compound & space group & theory & volume [Å³ per atom] \\
\hline
HfSiC2 & Pmc21 & DFT-HSE06 & 13 \\